First-principles data

Task: estimate the ωB97M-V/SMD//B3LYP-D4 result for the aqueous cleavage of the Si-C bond of Si(OH)3-C≡CH (a cluster model of a low-k film, as made or after a plasma) by water (3 further explicit waters, in pure water, an alternative to the lowest path found, associative path) (remark: this method missed its lab check).
Answer: Gibbs energy barrier at 25 °C (largest rise from the reactants or any minimum reached first) 103.5 kJ/mol

Q: What does ωB97M-V/SMD//B3LYP-D4 give for the aqueous reaction Si(OH)3-NH2 + F⁻ (Si–N cleavage, SiN_x cluster model) (4 further explicit waters, etchant at 1 mol/L, associative path) (remark: this method missed its lab check; ωB97M-V's Si-N barriers are far below those from measured etch rates)?
A: The Gibbs energy barrier at 25 °C (largest rise from the reactants or any minimum reached first) is 40.5 kJ/mol, the log10 of the Eyring rate per bond in s⁻¹ (25 °C, 1 mol/L of etchant) is 5.7 and the log10 of the second-order Eyring rate constant per bond in L mol⁻¹ s⁻¹ (25 °C, dilute limit) is 5.7.